* (101) face of alpha-cristobalite SiO₂ carrying 4.9 hydroxyls per square nanometre as single silanols, C atom (in C3H8AlO2; bonded to H, O and 2 C) of the adsorbed product of the step O-AlMe(OiPr)* + H2O → O-Al(OH)(OiPr)* + CH4 (earlier: AlMe2(OiPr) monomer binds at O-H and loses Me as CH4), areal coverage of 0.61 per square nanometer: PBEsol ΔSCF on r²SCAN+rVV10 geometries (remark: its lab check passed, but had no case like this; the product may have lower forms) carbon 1s ionisation energy referred to the adsorbate-free surface's vacuum level after calibration against a single measured line 291.74 eV